[r²SCAN] Cu3MoO3F3 (R3): electron density of states mass = 1.4 m_e, effective density of conduction states at 300 K = 4.3e+19 per cm³, distance to the next conduction band = 0.39 eV, hole mass = 20 m_e, hole density of states mass = 21 m_e, effective density of valence states at 300 K = 2.4e+21 per cm³
[r2SCAN+U] TlZnMoF6 (Imma): electron density of states mass = 2.3 m_e, effective density of conduction states at 300 K = 8.6e+19 per cm³, distance to the next conduction band of its spin = 0.61 eV, hole mass = 35 m_e, hole density of states mass = 20 m_e, effective density of valence states at 300 K = 2.2e+21 per cm³